DFT-HSE06 predicts that Ti3MoC4 (space group R-3m) (remark: without LO-TO splitting) has a maximum zone-center phonon frequency (no LO-TO splitting) of 762 cm⁻¹.

DFT-PBEsol gives CsRbHgTe (space group F4̄3m) (remark: without LO-TO splitting) a maximum zone-center phonon frequency (no LO-TO splitting) of 78 cm⁻¹.